Computed values

Crystal	Space group	System	Method	Remark	Result
product complex of the gas-phase abstraction SiH(N(CH3)2)3 + F → Si(N(CH3)2)3 + HF	-	doublet	r2SCAN-D4//ωB97X-D3(BJ)	not checked against measurements	enthalpy relative to the separated reactants at 298 K -229.4 kJ mol⁻¹
4H-carborundum	P6₃mc	complex of an oxygen dopant on a carbon site and a titanium dopant on a silicon site, 4H polytype, charge +1, spin 1/2, on the hexagonal site of C and the quasi-cubic site of Si, about Cs symmetry, nucleus: Ti with 3 C at 2.00 to 2.14 Å and 1 O at 2.13 Å, part of the defect and with the most spin	PBEsol on HSE06 geometries	-	atomic spin population (Voronoi partitioning) 0.695 electrons
6-atom antimony nucleus on the clean MgO(100) surface	-	lowest form found, unreacted with the surface	rev-vdW-DF2	the same calculation in r2SCAN+rVV10 missed its lab check; the program warned about an electronic state	ΔE for detaching one adatom to infinite separation on the surface 2.34 eV
unsupported 6-cation-layer Hf₀.₅Zr₀.₅O₂ (101) slab cleaved from the tetragonal P42/nmc phase	-	indexed on a 3.6 × 3.6 × 5.2 Å cell, Hf and Zr in alternate planes, bare, doped with 2 Sc for Hf and 1 O vacancy per 45 Å² cell, dopants in the middle layers	r2SCAN+rVV10	not checked against measurements; the doped film is only metastable	dopant-induced mean bond-vector change of cation layer 1 (counted from each surface and averaged over both faces) 0.18 angstrom; dopant-induced mean bond-vector change of cation layer 2 (counted from each surface and averaged over both faces) 0.27 angstrom; dopant-induced mean bond-vector change of cation layer 3 (counted from each surface and averaged over both faces) 0.20 angstrom
amorphous In-Ga oxide (In:Ga = 3:1)	-	O atom (bonded to 3 In at 2.04 to 2.09 Å), defect-free, quenched sample 6	DFT (r2SCAN)	such values missed their lab check; a learned potential made the glass	¹⁷O quadrupolar coupling constant C_Q 4.33 MHz; asymmetry ηQ of the quadrupole coupling tensor 0.31
Ge–Ge oxidation by H₂SO₅(aq) in the GeH(GeH₃)₂-GeH₃ cluster model of Ge	-	3 further explicit waters, etchant at 1 mol/L, its parts already together, one-step oxidation	PBE0-D3(BJ)/SMD//B3LYP-D4	this method missed its lab check; B3LYP-D4 and ωB97M-V disagree, so the saddle may be misplaced; ωB97M-V's barriers for Ge and SiGe are far above those from measured etch rates	largest free energy barrier at 25 °C measured from the reactants or any preceding minimum 116.1 kJ mol⁻¹; log10 of the Eyring rate constant per bond (s⁻¹) at 25 °C and 1 M preassociated etchant -7.5
cubic aluminium arsenide	-	manganese interstitial, in the lowest form on its migration path	DFT-PBEsol	not checked against measurements	defect relaxation volume in charge state +2 at EF = E_VBM 10.5 Å^3; relaxation volume for q = +2, EF at the CBM 3.0 Å^3
clean Rh(111) single-crystal surface	-	ordered monolayer of the phosphonic acid C11H25O3P (R-PO(OH)2 → RPO3H* + ½ H2, R = undecyl), 4.02 molecules per nm², 1 per cell	rev-vdW-DF2	this kind of calculation missed its lab check; such changes were mostly too negative	ΔWF upon coating -1.32 eV
formation of Al(N(CH₃)₂)* and Me-amd* from the adsorbed Al(N(CH₃)₂)(Me-amd) complex on aluminum/ruthenium-terminated RuAl(110)	-	Me-amd: N,N'-dimethylacetamidinate	r2SCAN+rVV10//rev-vdW-DF2	this method puts whole depositions too far uphill; the slab's lower magnetic state isn't used	surface reaction energy ΔE, each adsorbate in its own cell 0.41 eV
α-cristobalite SiO₂(101) with 4.9 Q³ silanols/nm²	-	N atom (in a molecule with no bond to the surface; bonded to H and 2 C; accepting an H bond from O, donating an H bond to O) of intact adsorbed HNEtMe, coverage 0.61 per nm²	r2SCAN ΔSCF on r2SCAN+rVV10 geometries	its lab check passed, but had no case like this; at best metastable, as a reacted form is lower	N 1s BE (vs. E_vac of the adsorbate-free surface, one-point calibration to experiment) 405.43 eV
monoclinic hafnium dioxide	-	complex of a fluorine dopant on an oxygen site and a lanthanum dopant on a hafnium site, charge -1, spin 1/2, on the O site with 3 Hf at a mean 2.08 Å, about C1 symmetry, nucleus: O with 4 Hf at 2.12 to 2.29 Å, 2.12 Å from the atom with the most spin	hybrid DFT (HSE06)	this charge is never the stable one	smallest-magnitude principal value of the ¹⁷O hyperfine tensor 2.54 MHz; principal component of A(¹⁷O) with the second-largest magnitude 3.98 MHz; oxygen-17 hyperfine interaction tensor eigenvalue farthest from zero -18.2 MHz; A_iso^core(¹⁷O) 4.12 MHz
C	Fd-3m	Ge on C's site next to Mg on C's site, charge +1, spin 1/2, about Cs symmetry, nucleus: C with 3 C at 1.47 to 1.64 Å, 1 Mg at 1.83 Å and 1 Ge at 2.35 Å, 3.01 Å from the atom with the most spin, mean of 2 alike	r2SCAN on HSE06 geometries	in a test radical the isotropic part was over 25% off the all-electron value	A_iso(¹³C) 7.95 MHz; dipolar ¹³C hyperfine coupling constant T (A∥ = a_iso + 2T) 5.88 MHz
a shorted capacitor of polar (Pca21) Hf0.5Zr0.5O2 (001) between RuAl(110) electrodes	-	8 cation planes thick, ordered alloy, CsCl-type RuAl strained to fit the film, abrupt single-domain model, polarization counted from cubic fluorite, with 1/2 O removed and 1/2 N added for each outermost cation at its top interface, polarized toward the top interface, at the interface that the polarization points toward	r2SCAN+rVV10	not checked against measurements	number of contacts per unit area between film Zr and electrode Ru atoms 8.8 per nm²; shortest Zr(film)–Ru(electrode) distance 2.66 angstrom; mean separation of film Zr and electrode Ru atoms in contact across the interface 3.11 angstrom; number of contacts per unit area between film Hf and electrode Ru atoms 7.6 per nm²; shortest Hf(film)–Ru(electrode) distance 2.68 angstrom; mean separation of film Hf and electrode Ru atoms in contact across the interface 2.94 angstrom
tetragonal strontium titanium oxide	-	technetium dopant on a titanium site, net spin 0 μB at charge +3 and 1 μB at charge +2	DFT (r2SCAN)	depends on the cell's size; may include a distortion of the host itself	ΔQ (+3/+2) 1.66 amu^½ Å; maximum atomic displacement between charge states +3 and +2 0.08 angstrom
Ir(111), with a quarter layer of O in fcc hollows (2×2)	-	C atom (in C10H10Co2O4; bonded to O and 2 Co, and to Ir of the surface) of reacted dicobalt hexacarbonyl tert-butylacetylene (split into C10H10Co2O4 (on Ir), CO (on Ir and O) and CO2 (with O from the slab, with no bond to the surface)), coverage 0.98 per nm²	PBEsol ΔSCF on r2SCAN+rVV10 geometries	not checked against measurements; other products may be lower	core-level C 1s binding-energy shift (relative to C bonded to O and Co in gaseous CCTBA, a mean over 6 such atoms, after adding the adsorbate-free surface's work function) -1.95 eV
Mg/Ta co-doped orthorhombic Pbcn HfO₂ with 6.25% Mg and 12.5% Ta on the cation sites	-	stress-free, one quasi-random Hf26Ta4Mg2O64 cell	r2SCAN+rVV10	-	volume per cation site 35.79 Å^3
HfZrO₄ (hafnium zirconate)	Pc	complex of a carbon dopant on an oxygen site and an yttrium dopant on a zirconium site, polar orthorhombic phase, Hf and Zr in alternate (001) planes, charge -1, on the O site with 2 Hf at 2.13 to 2.25 Å and 2 Zr at 2.13 to 2.26 Å	DFT (r2SCAN)	such values missed their lab check	O 1s XPS binding energy shift from the pristine host (initial-state approximation, one atom 2.3 Å away from the defect center) -0.25 eV; O 1s XPS binding energy shift from the pristine host (initial-state approximation, one atom 2.4 Å away from the defect center) -0.32 eV; O 1s XPS binding energy shift from the pristine host (initial-state approximation, one atom 2.6 Å away from the defect center) -0.39 eV; O 1s XPS binding energy shift from the pristine host (initial-state approximation, one atom 2.7 Å away from the defect center) 1.36 eV; O 1s XPS binding energy shift from the pristine host (initial-state approximation, one atom 2.8 Å away from the defect center) 0.00 eV; O 1s XPS binding energy shift from the pristine host (initial-state approximation, one atom 2.9 Å away from the defect center) -0.45 eV
amorphous In-Ga-O with In:Ga = 1:1	-	In atom (with a share of the trapped electrons; neighbours O at 2.12, 2.16, 2.19, 2.34 and 2.38 Å; nearest metal In at 2.77 Å; 2.69 Å from the defect) at interstitial H (charge -1; as a hydroxyl; nearest metals Ga at 2.5 Å, In at 2.5 Å, In at 2.7 Å, In at 2.7 Å and In at 2.8 Å)	HSE06 on r2SCAN geometries	such values missed their lab check, which had only other elements; a learned potential made the glass; it may ionize in a larger cell; metals trap two of the electrons, and in HSE06 such forms are almost never as stable as charge +1; includes a lasting rearrangement of the glass	¹¹⁵In quadrupolar coupling constant C_Q -268 MHz; asymmetry ηQ of the quadrupole coupling tensor 0.46
clean AlN(10-10) surface	-	ordered monolayer of the alcohol C4H10O (R-OH → RO* + H*, R = butyl, H* on a surface anion), 2.59 molecules per nm², 2 per cell	rev-vdW-DF2	this kind of calculation missed its lab check; such tilts were far too large	average cant angle of the tails, measured from the surface normal 89 degrees
Al₂O₃ on In₃GaZn₂O₈ (both amorphous)	-	O vacancy (charge +2; 2.1 Å into the amorphous Al2O3 from the interface; nearest its centre are Al at 2.2 Å, O at 2.4 Å and O at 2.5 Å) in a stack	PBEsol on HSE06 geometries	atoms' shifts narrowly missed their lab check; one small model of the interface; includes a wider rearrangement of the stack; atoms move off their sites	change in initial-state O 1s binding energy caused by the defect at one atom 2.8 Å from its centre 0.23 eV; change in initial-state Al 2p binding energy caused by the defect at one atom 3.0 Å from its centre 0.57 eV; defect-induced O 1s BE shift without final-state effects (one atom 3.0 Å from the defect center, lower signed value of the 2 site types there) -0.18 eV; defect-induced chemical shift of the oxygen 1s binding energy (initial state, one atom, higher-valued of 2 environments at 3.0 Å from the defect centre) -0.09 eV; change in initial-state Al 2p binding energy caused by the defect at one atom 3.1 Å from its centre 0.33 eV; change in initial-state Al 2p binding energy caused by the defect at one atom 3.2 Å from its centre 1.09 eV
AlCl3 adsorbed on Al-terminated θ-CuAl2(001) precovered with 1.1 iPr-amd per nm²	-	1.83 nm² cell, iPr-amd: N,N'-diisopropylacetamidinate	optB88-vdW//rev-vdW-DF2	the same calculation in rev-vdW-DF2 missed its lab check on clean surfaces; the clean surface's cell may differ in width	weakening of adsorption relative to the clean surface (positive if weaker) -0.23 eV
CH₃N(CH₃)CHC(CH₂)O on the Ni/Si-terminated NiSi(010) surface (b < a < c setting)	-	-	rev-vdW-DF2	this method missed its lab check	formation energy (gas-phase reference states: CH₄, H₂O, NH₃, H₂) 3.35 eV
Pb₂ZrTiO₆ (lead zirconate titanate 50/50)	R3m	iridium dopant on a titanium site, in the growth that favours it most, with chemical potentials relative to the elements of 0 eV for Ir and -7.22 eV for Ti	r2SCAN with HSE06 band edges	not checked against measurements	formation energy in the -4 charge state with the Fermi level at the valence band maximum 12.80 eV; formation energy in the -5 charge state with the Fermi level at the valence band maximum 15.25 eV; defect formation energy E^f for a mid-gap Fermi level 0.76 eV
NH₂/H-terminated Si(100)-(2×1) (one of each per dimer, all NH₂ on the same side of the dimer row)	-	band of the Hf-N stretch of NH bonded to Hf and Si (one mode per cell) at the reacting site after the step N-H* + Hf(NEtMe)4 → N-Hf(NEtMe)3* + HNEtMe, 1.2 nm² cell	r2SCAN+rVV10	the product may have lower forms	ν̃_harm 467 cm⁻¹; ω_harm (D in place of H) 438 cm⁻¹